First-principles data

| Crystal | Symmetry | System | Functional | Result |
|---|---|---|---|---|
| RuIrTe<sub>4</sub> | No. 10 | 99Ru Mössbauer spectrum | r2SCAN meta-GGA | isomer shift against Ru metal (Ru) -0.60 mm/s; quadrupole coupling (Ru) -0.37 mm/s; field gradient Vzz (Ru) -4.84 ×10²¹ V/m²; field gradient's asymmetry (Ru) 0.87 |
| V<sub>2</sub>CrRu | No. 123 | 99Ru Mössbauer spectrum | r2SCAN meta-GGA | isomer shift against Ru metal (Ru) 0.22 mm/s; quadrupole coupling (Ru) 0.32 mm/s; field gradient Vzz (Ru) 4.15 ×10²¹ V/m²; field gradient's asymmetry (Ru) 0.00 |
| Zr4V4Ni3Ru | Amm2 | 99Ru Mössbauer spectrum | r2SCAN meta-GGA | isomer shift against Ru metal (Ru) 0.32 mm/s; quadrupole coupling (Ru) -0.38 mm/s; field gradient Vzz (Ru) -4.88 ×10²¹ V/m²; field gradient's asymmetry (Ru) 0.88 |
| CrRu | Cmmm | 99Ru Mössbauer spectrum | r2SCAN meta-GGA | isomer shift against Ru metal (Ru) 0.06 mm/s |
| Ta<sub>6</sub>NbRu | No. 139 | 99Ru Mössbauer spectrum | r2SCAN meta-GGA | isomer shift against Ru metal (Ru) 0.02 mm/s; quadrupole coupling (Ru) 0.21 mm/s; field gradient Vzz (Ru) 2.68 ×10²¹ V/m²; field gradient's asymmetry (Ru) 0.00 |
| HgPuRuO<sub>6</sub> | No. 15 | 99Ru Mössbauer spectrum | r2SCAN meta-GGA | isomer shift against Ru metal (Ru) -0.03 mm/s; quadrupole coupling (Ru) -0.17 mm/s; field gradient Vzz (Ru) -2.14 ×10²¹ V/m²; field gradient's asymmetry (Ru) 0.01 |
| Y<sub>5</sub>Ru | No. 12 | 99Ru Mössbauer spectrum | r2SCAN meta-GGA | isomer shift against Ru metal (Ru) -0.02 mm/s |
| MnRuSi | No. 62 | 99Ru Mössbauer spectrum | r2SCAN meta-GGA | isomer shift against Ru metal (Ru) -0.21 mm/s; quadrupole coupling (Ru) 0.22 mm/s; field gradient Vzz (Ru) 2.88 ×10²¹ V/m²; field gradient's asymmetry (Ru) 0.71 |
| Y<sub>3</sub>Ru<sub>2</sub>Cu | No. 123 | 99Ru Mössbauer spectrum | r2SCAN meta-GGA | isomer shift against Ru metal (Ru) -0.12 mm/s; quadrupole coupling (Ru) 0.20 mm/s; field gradient Vzz (Ru) 2.61 ×10²¹ V/m²; field gradient's asymmetry (Ru) 0.00 |
| TaRuPd<sub>2</sub> | No. 123 | 99Ru Mössbauer spectrum | r2SCAN meta-GGA | isomer shift against Ru metal (Ru) -0.19 mm/s; quadrupole coupling (Ru) -0.40 mm/s; field gradient Vzz (Ru) -5.17 ×10²¹ V/m²; field gradient's asymmetry (Ru) 0.00 |
| TiRuO<sub>4</sub> | No. 65 | 99Ru Mössbauer spectrum | r2SCAN meta-GGA | isomer shift against Ru metal (Ru) -0.23 mm/s; quadrupole coupling (Ru) 1.56 mm/s; field gradient Vzz (Ru) 20.2 ×10²¹ V/m²; field gradient's asymmetry (Ru) 0.06 |
| DyRu2Ge2 | I4/mmm | 99Ru Mössbauer spectrum | r2SCAN meta-GGA | isomer shift against Ru metal (Ru) -0.45 mm/s; quadrupole coupling (Ru) 0.35 mm/s; field gradient Vzz (Ru) 4.54 ×10²¹ V/m²; field gradient's asymmetry (Ru) 0.00 |
| TaNb<sub>2</sub>Ru | No. 216 | 99Ru Mössbauer spectrum | r2SCAN meta-GGA | isomer shift against Ru metal (Ru) 0.06 mm/s; quadrupole coupling (Ru) 0.00 mm/s |
| RbMnRuAs<sub>2</sub> | No. 119 | 99Ru Mössbauer spectrum | r2SCAN meta-GGA | isomer shift against Ru metal (Ru) -0.38 mm/s; quadrupole coupling (Ru) -0.15 mm/s; field gradient Vzz (Ru) -1.96 ×10²¹ V/m²; field gradient's asymmetry (Ru) 0.00 |
| Zr<sub>3</sub>RuRh<sub>2</sub>Ga<sub>3</sub> | No. 189 | 99Ru Mössbauer spectrum | r2SCAN meta-GGA | isomer shift against Ru metal (Ru) -0.36 mm/s; quadrupole coupling (Ru) 1.29 mm/s; field gradient Vzz (Ru) 16.6 ×10²¹ V/m²; field gradient's asymmetry (Ru) 0.00 |
| RuIr<sub>3</sub> | No. 221 | 99Ru Mössbauer spectrum | r2SCAN meta-GGA | isomer shift against Ru metal (Ru) -0.21 mm/s; quadrupole coupling (Ru) 0.00 mm/s |
| PdRuO4 | Cmmm | 99Ru Mössbauer spectrum | r2SCAN meta-GGA | isomer shift against Ru metal (Ru) -0.16 mm/s; quadrupole coupling (Ru) 0.64 mm/s; field gradient Vzz (Ru) 8.27 ×10²¹ V/m²; field gradient's asymmetry (Ru) 0.41 |
| Sc<sub>8</sub>Ru<sub>2</sub>Au | No. 44 | 99Ru Mössbauer spectrum | r2SCAN meta-GGA | isomer shift against Ru metal (Ru) 0.18 mm/s; quadrupole coupling (Ru) 0.76 mm/s; field gradient Vzz (Ru) 9.86 ×10²¹ V/m²; field gradient's asymmetry (Ru) 0.17 |
| LaScRuO6 | P312 | 99Ru Mössbauer spectrum | r2SCAN meta-GGA | isomer shift against Ru metal (Ru) 0.29 mm/s; quadrupole coupling (Ru) 0.15 mm/s; field gradient Vzz (Ru) 1.97 ×10²¹ V/m²; field gradient's asymmetry (Ru) 0.00 |
| NiRuSi | No. 62 | 99Ru Mössbauer spectrum | r2SCAN meta-GGA | isomer shift against Ru metal (Ru) -0.51 mm/s; quadrupole coupling (Ru) 0.28 mm/s; field gradient Vzz (Ru) 3.65 ×10²¹ V/m²; field gradient's asymmetry (Ru) 0.73 |
| TiNiRuRh | No. 47 | 99Ru Mössbauer spectrum | r2SCAN meta-GGA | isomer shift against Ru metal (Ru) -0.01 mm/s; quadrupole coupling (Ru) -0.29 mm/s; field gradient Vzz (Ru) -3.76 ×10²¹ V/m²; field gradient's asymmetry (Ru) 0.58 |
| HfZrRuRh | F-43m | 99Ru Mössbauer spectrum | r2SCAN meta-GGA | isomer shift against Ru metal (Ru) 0.03 mm/s; quadrupole coupling (Ru) 0.00 mm/s |
| Sr2RuSbO6 | P21/c | Mössbauer signal from 99Ru nuclei | r2SCAN meta-GGA | isomer shift against Ru metal (Ru) -0.69 mm/s; quadrupole coupling (Ru) -1.31 mm/s; field gradient Vzz (Ru) -16.9 ×10²¹ V/m²; field gradient's asymmetry (Ru) 0.40 |
| InHfRuO6 | P42nm | 99Ru Mössbauer spectrum | r2SCAN meta-GGA | isomer shift against Ru metal (Ru) 0.05 mm/s; quadrupole coupling (Ru) 0.18 mm/s; field gradient Vzz (Ru) 2.27 ×10²¹ V/m²; field gradient's asymmetry (Ru) 0.99 |